[PBEsol on r2SCAN geometries] NbN in P-6m2, dissolved Au, rich limits set by the pure elements or spontaneous vacancies, ignoring other compounds (remark: the same calculation in r2SCAN missed its lab check; this route is in doubt): equilibrium activation energy of diffusion by N vacancies, from its most stable site (Nb-rich) = 7.24 eV, equilibrium activation energy of diffusion by N vacancies, from its most stable site (N-rich) = 15.23 eV
[optB86b-vdW on r2SCAN geometries] tantalum(III) nitride in P-6m2, Sn impurity, element-rich limits at μi = μi(pure element) or where a vacancy formation energy reaches zero, other compounds neglected (remark: the same calculation in r2SCAN missed its lab check; may not be converged with the cell's size; this route is in doubt): equilibrium activation energy of diffusion by N vacancies, from its most stable site (Ta-rich) = 10.35 eV, equilibrium activation energy of diffusion by N vacancies, from its most stable site (N-rich) = 18.36 eV